## WSi2 (I4/mmm), free-standing 1.95 nm thick (001) film, 15 atomic layers, both faces Si-terminated and cut 1.29 Å above the next W layer, 300 K, current along [010]
r²SCAN results
remark: not checked against measurements
ballistic conductance per width (Fermi level shifted by -0.2 eV): 9.25 G₀/nm
ballistic conductance per width (Fermi level shifted by -0.1 eV): 6.54 G₀/nm
ballistic conductance per width (Fermi level shifted by +0.1 eV): 6.17 G₀/nm
ballistic conductance per width (Fermi level shifted by +0.2 eV): 7.27 G₀/nm